Na₂O (Pn3̄m) | GGA-PBEsol | theoretical band gap: 0.67 eV
CsPbIF2 (P4/mmm) | GGA-PBE | formation energy from the elements: -1.93 eV per atom
SiGe3 (P-4m2), +2.4% biaxial strain in the (001) plane | DFT-LDA | lowest optical phonon frequency at Γ (imaginary shown as negative): 90.83 cm^-1
SnMoO₄F₂ (Pmmm), under 2 GPa | WC | mean atomic volume: 15.2 Å³ per atom
VTaSi₂ (Pmmm) | DFT-LDA | formation energy from the elements: -0.30 eV per atom
PtCo₃SnS₂ (R3̄m), uniaxially strained by -0.8% along [0001] | GGA-PBEsol | maximum local spin moment: 0.778 Bohr magnetons | strain energy Es: 0.574 meV/atom | applied uniaxial stress (σ > 0 for tension): -1.288 GPa
xenotime-type LuPO₄ | GGA-PBEsol (remark: doubtful) | mh* (harmonic average over directions): 2.598 m_0
InGaNSb (Cm) | rVV10 | theoretical density: 6.148 g/cc | average nearest-neighbour interatomic distance: 2.234 Å | cell parameter a: 17.80 Å | unit cell dimension b: 3.343 Å | c-axis lattice parameter: 5.919 Å | β (conventional cell): 100.6 deg